Computed values

Formula  Space group  System  Method  Result
Ir5Al  No. 65  substitutional platinum on the iridium site (PtIr) (site 1 of 3), 1 out of 30  vdW-DF3-opt1  electronic density of states near the Fermi level (within about 0.4 eV) 0.883 states/eV per atom
HfRh6Sn  P4/mmm  Pb substituting for Sn, 1 in 4  BEEF-vdW  electronic density of states near the Fermi level (within about 0.4 eV) 0.936 states/eV per atom
Hf4BiAsP2  No. 187  substitutional titanium on the hafnium site (TiHf) (3-fold site), 1 out of 16  DFT (r2SCAN)  electronic density of states near the Fermi level (within about 0.4 eV) 0.279 states/eV per atom
RhSn4  C2/m  -  DFT-PBEsol  electronic density of states near the Fermi level (within about 0.4 eV) 0.405 states/eV per atom
Mo3ReS6Se2  No. 44  substitutional vanadium on the molybdenum site (next to 6 S), 1 out of 6  v2-sregTM  electronic density of states near the Fermi level (within about 0.4 eV) 0.265 states/eV per atom
Hf2TaSSe5  -  substitutional bismuth on the tantalum site (BiTa) in a sheet, 1 out of 5  BEEF-vdW  electronic density of states near the Fermi level (within about 0.4 eV) 0.246 states/eV per atom
Ni2AgAl3  No. 156  substitutional copper on the nickel site (CuNi) (6-fold site), 1 out of 8  MS-PBEl  electronic density of states near the Fermi level (within about 0.4 eV) 0.477 states/eV per atom
YIr2Si2  No. 67  -  optB88-vdW  electronic density of states near the Fermi level (within about 0.4 eV) 0.478 states/eV per atom
scandium digermanide (ScGe2)  No. 15  neutral germanium-site vacancy (VGe) (site 2 of 3), 48 atoms per supercell  hybrid DFT (HSE06)  electronic density of states near the Fermi level (within about 0.4 eV) 0.351 states/eV per atom
WMo3Cu2Al10  Cmmm  neutral W-on-Mo antisite (next to 12 Al), 32-atom cell  DFT-PBEsol  electronic density of states near the Fermi level (within about 0.4 eV) 0.186 states/eV per atom
TiAl3-type Pd3In  No. 139  substitutional copper on the palladium site (CuPd) (site 1 of 2), 1 out of 24  DFT-PBEsol  electronic density of states near the Fermi level (within about 0.4 eV) 0.501 states/eV per atom
NbFe4Rh  No. 216  -  DFT (r2SCAN)  electronic density of states near the Fermi level (within about 0.4 eV) 0.850 states/eV per atom; spin polarization ratio near the Fermi energy -49.32 %; largest local magnetic moment (spin contribution) 2.645 μ_B
ScPdNiGa  No. 216  -  DFT-PBEsol  electronic density of states near the Fermi level (within about 0.4 eV) 0.589 states/eV per atom
PdNiZn5  No. 123  substitutional gold on the zinc site (AuZn) (14-fold site), 1 out of 20  DFT-PBEsol  electronic density of states near the Fermi level (within about 0.4 eV) 0.364 states/eV per atom
SrAu3Ag2  P6/mmm  neutral Au vacancy, 36-atom cell  DFT-PBEsol  electronic density of states near the Fermi level (within about 0.4 eV) 0.361 states/eV per atom
Sc6SiSe3S2  No. 12  substitutional bismuth on the scandium site (BiSc) (site 2 of 2), 1 out of 18  vdW-DF2  electronic density of states near the Fermi level (within about 0.4 eV) 0.496 states/eV per atom